CaO$_5$Sr$_4$ (I4/m), (110) surface, d$_{slab}$ = 11.3 Å; MACE-MPA-0+D3(BJ) (machine-learned potential); surface energy σ: 1.21 J m⁻²
BiGaHRb (P3m1), Se incorporated on the Bi sublattice, 1 of 9 replaced; DFT (LDA) (remark: doubtful: it includes the strain energy of another functional's geometry); substitution energy E$_{sub}$: -0.64 eV
CuRuZn$_2$ (Fm$\bar{3}$m), (110) surface, d$_{slab}$ = 6.2 Å; hybrid DFT (HSE06); theoretical energy gap: 0.00 eV
InAl2N3 (R3), Sn substituting for Al (site 2 of 2), 1 in 8; hybrid DFT (HSE06); theoretical maximum bandgap in the neighbourhood of the Fermi energy: 2.072 eV; theoretical E$_{LUMO}$ − E$_{HOMO}$: 0.000 eV